isolated slab with 8 metal-atom layers built from bulk ferroelectric Pca21 HfO2 in the (101) orientation, polarization along c, 1 F⁻ adsorbed on the positive surface and 1 O replaced by F on the negative surface per 36 Å² cell; r²SCAN+rVV10 (remark: not checked against measurements); effective coordination number in cation layer 1, counted from the positively polarized surface: 5.2; effective coordination number in cation layer 2, counted from the positively polarized surface: 6.7; effective coordination number in cation layer 3, counted from the positively polarized surface: 6.8; effective coordination number in cation layer 4, counted from the positively polarized surface: 6.7; effective coordination number in cation layer 5, counted from the positively polarized surface: 6.7; effective coordination number in cation layer 6, counted from the positively polarized surface: 6.8
isolated slab with 6 metal-atom layers built from bulk ferroelectric Pca21 ZrO2 in the (010) orientation, c as the polar axis, 1 O removed from each side per 27 Å² cell, 2 F added for every O removed; r²SCAN+rVV10 (remark: not checked against measurements); mean effective coordination number CN_eff for cation plane 1 from the top surface and its counterpart from the bottom surface: 5.75; mean effective coordination number CN_eff for cation plane 2 from the top surface and its counterpart from the bottom surface: 6.7; mean effective coordination number CN_eff for cation plane 3 from the top surface and its counterpart from the bottom surface: 6.8